## Ba2Ir5B4 in Fmmm, no. 69
linear response in PBEsol results
electron-phonon coupling λ: 0.55

## Sc4SiSe3 in I4/mmm
linear response in r2SCAN results
electron-phonon coupling λ: 0.28

## MgPd2 in Pnma, no. 62
linear response in r2SCAN results
electron-phonon coupling λ: 0.09

## ZrIn3 in I4/mmm
linear response in r2SCAN results
electron-phonon coupling λ: 0.23

## Y2Re3Ru in P63/mmc, no. 194
linear response in PBEsol results
electron-phonon coupling λ: 0.88

## Pd6HgTe2 in I4mm
linear response in r2SCAN results
electron-phonon coupling λ: 0.44

## NaCl-type lanthanum monosulphide
linear response in r2SCAN results
electron-phonon coupling λ: 0.41

## Sc3AlO in Pm-3m, no. 221, spin-orbit: if heavy
linear response in r2SCAN results
electron-phonon coupling λ: 0.41